{"compound": "ordered Hf0.5Zr0.5O2", "space_group": "P2_1", "system": "Zr-site Rh, an ordered alloy, with the pure elements as reservoirs", "method": "HSE06", "remark": "an unsure finite-size correction; a hybrid suits this metal reservoir poorly; not checked against measurements", "ΔEf(q = -5) with the Fermi energy at the VBM [eV]": 29.24}
{"compound": "ordered Ga0.875Al0.125As", "space_group": "F-43m", "system": "Si at an interstitial site, an ordered alloy, with the pure elements as reservoirs", "method": "HSE06", "remark": "a lower state may be missing; the guest may have taken a host atom's site; not checked against measurements", "ΔEf(q = +4) with the Fermi energy at the VBM [eV]": 2.40}
{"compound": "ordered Ga0.125Al0.875N", "space_group": "Cm", "system": "Mn at an interstitial site, an ordered alloy, with the pure elements as reservoirs", "method": "HSE06", "remark": "a lower state may be missing; a hybrid suits this metal reservoir poorly; not checked against measurements", "ΔEf(q = 0) with the Fermi energy at the VBM [eV]": 7.07, "ΔEf(q = -1) with the Fermi energy at the VBM [eV]": 12.02, "ΔEf(q = -2) with the Fermi energy at the VBM [eV]": 17.02}
{"compound": "Ge4SeS3", "space_group": "P-1", "system": "interstitial Pt, an ordered alloy, in the growth that favours it most, with chemical potentials relative to the elements of -1.48 eV for Pt", "method": "r2SCAN+rVV10 with HSE06 band edges", "remark": "a lower state may be missing; an unsure finite-size correction; not checked against measurements", "ΔEf(q = +4) with the Fermi energy at the VBM [eV]": 1.61}
{"compound": "polar orthorhombic hafnia", "space_group": "Pca2_1", "system": "Hf-site Co, in the growth that favours it most, with chemical potentials relative to the elements of -1.77 eV for Co and -9.15 eV for Hf", "method": "r2SCAN with HSE06 band edges", "remark": "not checked against measurements", "ΔEf(q = +2) with the Fermi energy at the VBM [eV]": 0.93, "ΔEf(q = +1) with the Fermi energy at the VBM [eV]": 1.68, "ΔEf(q = 0) with the Fermi energy at the VBM [eV]": 2.74, "ΔEf(q = -1) with the Fermi energy at the VBM [eV]": 4.14, "ΔEf(q = -2) with the Fermi energy at the VBM [eV]": 6.42, "ΔEf(q = -3) with the Fermi energy at the VBM [eV]": 11.51}
{"compound": "cubic lanthana", "space_group": "Ia-3", "system": "O-site B, with the pure elements as reservoirs", "method": "HSE06", "remark": "not checked against measurements", "ΔEf(q = -3) with the Fermi energy at the VBM [eV]": 21.95}
{"compound": "rock salt lead selenide", "system": "Pb-site Er, with chemical potentials relative to the elements of 0 eV for Er and 0 eV for Pb", "method": "r2SCAN+rVV10 with HSE06 band edges", "remark": "the guest's 4f shell is frozen; not checked against measurements", "ΔEf(q = +1) with the Fermi energy at the VBM [eV]": -3.98, "formation energy with the Fermi level at midgap [eV]": -3.62}
{"compound": "ordered Ga0.25Al0.75P", "space_group": "P-43m", "system": "P-site O, an ordered alloy, in the growth that favours it most, with chemical potentials relative to the elements of -5.22 eV for O and -1.05 eV for P", "method": "r2SCAN with HSE06 band edges", "remark": "not checked against measurements", "ΔEf(q = +1) with the Fermi energy at the VBM [eV]": 1.16, "ΔEf(q = -1) with the Fermi energy at the VBM [eV]": 4.59}
{"compound": "2H-molybdenum ditelluride", "space_group": "P6_3/mmc", "system": "Mo-site Mg, in the growth that favours it most, with chemical potentials relative to the elements of -1.96 eV for Mg and -0.73 eV for Mo", "method": "r2SCAN+rVV10 with HSE06 band edges", "remark": "not checked against measurements", "ΔEf(q = +1) with the Fermi energy at the VBM [eV]": 3.13, "ΔEf(q = 0) with the Fermi energy at the VBM [eV]": 3.24, "ΔEf(q = -1) with the Fermi energy at the VBM [eV]": 3.61, "ΔEf(q = -2) with the Fermi energy at the VBM [eV]": 4.46, "ΔEf(q = -3) with the Fermi energy at the VBM [eV]": 5.66, "ΔEf(q = -4) with the Fermi energy at the VBM [eV]": 7.15}
{"compound": "InAl3P4", "space_group": "P-43m", "system": "Ce on In's site, an ordered alloy, in the growth that favours it most, with chemical potentials relative to the elements of -2.81 eV for Ce and 0 eV for In", "method": "r2SCAN with HSE06 band edges", "remark": "not converged with the cell's size; not checked against measurements", "ΔEf(q = +2) with the Fermi energy at the VBM [eV]": 2.31, "ΔEf(q = -1) with the Fermi energy at the VBM [eV]": 5.31}
{"compound": "alpha-quartz GeO2", "space_group": "P3121", "system": "Be on Ge's site, with the pure elements as reservoirs", "method": "HSE06", "remark": "not converged with the cell's size; not checked against measurements", "ΔEf(q = +4) with the Fermi energy at the VBM [eV]": -1.75, "ΔEf(q = +3) with the Fermi energy at the VBM [eV]": -1.66, "ΔEf(q = +2) with the Fermi energy at the VBM [eV]": -0.90}
{"compound": "rhombohedral bismuth(III) selenide", "system": "Se-site I, on the 6c site with 3 Bi neighbours at a mean 2.85 Å, in the growth that favours it most, with chemical potentials relative to the elements of -1.06 eV for I and -0.73 eV for Se", "method": "r2SCAN+rVV10 with HSE06 band edges + a hydrogenic model with r2SCAN's band mass", "remark": "not checked against measurements", "ΔEf(q = 0) with the Fermi energy at the VBM [eV]": 0.70}
{"compound": "1T-hafnium disulfide", "system": "Au at an interstitial site, in the growth that favours it most, with chemical potentials relative to the elements of 0 eV for Au", "method": "r2SCAN+rVV10 with HSE06 band edges", "remark": "a lower state may be missing; not checked against measurements", "ΔEf(q = +2) with the Fermi energy at the VBM [eV]": -0.48, "ΔEf(q = +1) with the Fermi energy at the VBM [eV]": 0.05, "formation energy with the Fermi level at midgap [eV]": 0.98}
{"compound": "silicon carbodiimide nitride", "space_group": "Aea2", "system": "Si-site Pd, with chemical potentials relative to the elements of 0 eV for Pd and -2.98 eV for Si", "method": "r2SCAN with HSE06 band edges", "remark": "the host itself is unstable; the chemical potentials are unsure; not converged with the cell's size; not checked against measurements", "ΔEf(q = +1) with the Fermi energy at the VBM [eV]": 4.45, "ΔEf(q = 0) with the Fermi energy at the VBM [eV]": 5.18, "ΔEf(q = -1) with the Fermi energy at the VBM [eV]": 7.03, "ΔEf(q = -2) with the Fermi energy at the VBM [eV]": 10.30, "formation energy with the Fermi level at midgap [eV]": 4.15}
{"compound": "YAG (YAG)", "system": "Y-site K, in the growth that favours it most, with chemical potentials relative to the elements of -2.39 eV for K and -8.37 eV for Y", "method": "r2SCAN with HSE06 band edges + a polaron self-interaction correction", "remark": "not checked against measurements", "ΔEf(q = -1) with the Fermi energy at the VBM [eV]": 5.63}
{"compound": "ordered Mg0.25Zn0.75Se", "space_group": "P-43m", "system": "Pt at an interstitial site, an ordered alloy, in the growth that favours it most, with chemical potentials relative to the elements of -0.18 eV for Pt", "method": "r2SCAN with HSE06 band edges", "remark": "a lower state may be missing; not checked against measurements", "ΔEf(q = +2) with the Fermi energy at the VBM [eV]": 1.11, "ΔEf(q = +1) with the Fermi energy at the VBM [eV]": 1.44, "ΔEf(q = 0) with the Fermi energy at the VBM [eV]": 2.15, "ΔEf(q = -1) with the Fermi energy at the VBM [eV]": 5.39, "ΔEf(q = -2) with the Fermi energy at the VBM [eV]": 8.30, "formation energy with the Fermi level at midgap [eV]": 2.15}
{"compound": "sinoite (disilicon dinitride oxide)", "system": "Si-site W, with the pure elements as reservoirs", "method": "HSE06", "remark": "a hybrid suits this metal reservoir poorly; not checked against measurements", "ΔEf(q = -4) with the Fermi energy at the VBM [eV]": 27.20}
{"compound": "ordered PbZr0.5Ti0.5O3", "space_group": "R3m", "system": "Zr-site Ru, with the pure elements as reservoirs", "method": "HSE06", "remark": "a hybrid suits this metal reservoir poorly; not checked against measurements", "ΔEf(q = -1) with the Fermi energy at the VBM [eV]": 9.86, "ΔEf(q = -2) with the Fermi energy at the VBM [eV]": 12.21}
{"compound": "ferroelectric LiNbO3", "space_group": "R3c", "system": "Rh on Nb's site, in the growth that favours it most, with chemical potentials relative to the elements of -0.69 eV for Rh and -7.72 eV for Nb", "method": "r2SCAN with HSE06 band edges", "remark": "a lower state may be missing; not checked against measurements", "ΔEf(q = -3) with the Fermi energy at the VBM [eV]": 11.11}
{"compound": "ordered ZnSe0.25S0.75", "space_group": "P-43m", "system": "Zn-site Si, an ordered alloy, in the growth that favours it most, with chemical potentials relative to the elements of 0 eV for Si and -0.83 eV for Zn", "method": "r2SCAN with HSE06 band edges", "remark": "not converged with the cell's size; not checked against measurements", "ΔEf(q = -2) with the Fermi energy at the VBM [eV]": 9.28}
{"compound": "luzonite Ga3AlAs4", "space_group": "P-43m", "system": "Ni on Ga's site, an ordered alloy, in the growth that favours it most, with chemical potentials relative to the elements of -0.36 eV for Ni and -0.67 eV for Ga", "method": "r2SCAN with HSE06 band edges", "remark": "not checked against measurements", "ΔEf(q = 0) with the Fermi energy at the VBM [eV]": 1.49, "ΔEf(q = -1) with the Fermi energy at the VBM [eV]": 2.05, "ΔEf(q = -2) with the Fermi energy at the VBM [eV]": 3.47, "ΔEf(q = -3) with the Fermi energy at the VBM [eV]": 5.48, "formation energy with the Fermi level at midgap [eV]": 1.22}
{"compound": "rutile TiO2", "space_group": "P42/mnm", "system": "interstitial Mo, in the growth that favours it most, with chemical potentials relative to the elements of 0 eV for Mo", "method": "r2SCAN with HSE06 band edges", "remark": "a lower state may be missing; not checked against measurements", "ΔEf(q = +3) with the Fermi energy at the VBM [eV]": -6.25, "ΔEf(q = +2) with the Fermi energy at the VBM [eV]": -3.80, "ΔEf(q = +1) with the Fermi energy at the VBM [eV]": -1.11, "ΔEf(q = 0) with the Fermi energy at the VBM [eV]": 1.82}
{"compound": "α-gallium(III) oxide", "system": "O-site As, in the growth that favours it most, with chemical potentials relative to the elements of 0 eV for As and -2.85 eV for O", "method": "r2SCAN with HSE06 band edges", "remark": "an unsure finite-size correction; not checked against measurements", "ΔEf(q = +7) with the Fermi energy at the VBM [eV]": -8.76}
{"compound": "PZO", "space_group": "Pbam", "system": "Pb-site Re, on the 4h site with 8 O neighbours at a mean 2.73 Å, in the growth that favours it most, with chemical potentials relative to the elements of 0 eV for Re and -0.02 eV for Pb", "method": "r2SCAN with HSE06 band edges", "remark": "not checked against measurements", "ΔEf(q = -2) with the Fermi energy at the VBM [eV]": 9.38, "ΔEf(q = -3) with the Fermi energy at the VBM [eV]": 12.41, "formation energy with the Fermi level at midgap [eV]": 2.27}
{"compound": "ordered AlSb0.5As0.5", "space_group": "P-4m2", "system": "Sb-site Te, an ordered alloy, in the growth that favours it most, with chemical potentials relative to the elements of -0.88 eV for Te and -0.48 eV for Sb", "method": "r2SCAN+rVV10 with HSE06 band edges", "remark": "not checked against measurements", "ΔEf(q = +1) with the Fermi energy at the VBM [eV]": -0.69, "formation energy with the Fermi level at midgap [eV]": -0.02}
{"compound": "rhombohedral aluminium fluoride", "system": "F-site Se, in the growth that favours it most, with chemical potentials relative to the elements of 0 eV for Se and -4.33 eV for F", "method": "r2SCAN with HSE06 band edges", "remark": "not checked against measurements", "ΔEf(q = +1) with the Fermi energy at the VBM [eV]": -0.77, "ΔEf(q = 0) with the Fermi energy at the VBM [eV]": 3.54, "ΔEf(q = -1) with the Fermi energy at the VBM [eV]": 10.33, "formation energy with the Fermi level at midgap [eV]": 3.54}
{"compound": "monoclinic ZrO2", "space_group": "P21/c", "system": "Re on Zr's site, in the growth that favours it most, with chemical potentials relative to the elements of 0 eV for Re and -6.31 eV for Zr", "method": "r2SCAN with HSE06 band edges", "remark": "not checked against measurements", "ΔEf(q = -3) with the Fermi energy at the VBM [eV]": 15.12}
{"compound": "bromellite (beryllium oxide)", "system": "Ar at an interstitial site, in the growth that favours it most, with chemical potentials relative to the elements of 0 eV for Ar", "method": "r2SCAN with HSE06 band edges", "remark": "a lower state may be missing; not checked against measurements", "ΔEf(q = +1) with the Fermi energy at the VBM [eV]": 9.97, "ΔEf(q = 0) with the Fermi energy at the VBM [eV]": 12.84, "ΔEf(q = -1) with the Fermi energy at the VBM [eV]": 21.04, "ΔEf(q = -2) with the Fermi energy at the VBM [eV]": 29.02, "ΔEf(q = -3) with the Fermi energy at the VBM [eV]": 38.85, "formation energy with the Fermi level at midgap [eV]": 12.84}
{"compound": "ordered Mg0.75Cd0.25Te", "space_group": "P-43m", "system": "Te-site Si, an ordered alloy, in the growth that favours it most, with chemical potentials relative to the elements of 0 eV for Si and -1.03 eV for Te", "method": "r2SCAN+rVV10 with HSE06 band edges", "remark": "an unsure finite-size correction; not checked against measurements", "ΔEf(q = +4) with the Fermi energy at the VBM [eV]": 1.32}
{"compound": "ordered Mg0.5Zn0.5O", "space_group": "Pmc2_1", "system": "O-site F, an ordered alloy, on the 2a site with 2 Mg + 2 Zn neighbours at a mean 1.98 Å, in the growth that favours it most, with chemical potentials relative to the elements of -4.43 eV for F and -3.28 eV for O", "method": "r2SCAN with HSE06 band edges", "remark": "the host itself is unstable; the chemical potentials are unsure; not checked against measurements", "ΔEf(q = +1) with the Fermi energy at the VBM [eV]": -2.21, "formation energy with the Fermi level at midgap [eV]": -0.28}
{"compound": "rhombohedral BaTiO3", "space_group": "R3m", "system": "Ag on Ba's site, in the growth that favours it most, with chemical potentials relative to the elements of 0 eV for Ag and -5.79 eV for Ba", "method": "r2SCAN with HSE06 band edges + a polaron self-interaction correction", "remark": "not checked against measurements", "ΔEf(q = 0) with the Fermi energy at the VBM [eV]": 2.17}
{"compound": "alpha-bismuth telluride", "system": "Li at an interstitial site, in the growth that favours it most, with chemical potentials relative to the elements of -1.54 eV for Li", "method": "r2SCAN+rVV10 with HSE06 band edges + a hydrogenic model with r2SCAN's band mass", "remark": "a lower state may be missing; not checked against measurements", "ΔEf(q = 0) with the Fermi energy at the VBM [eV]": 0.56}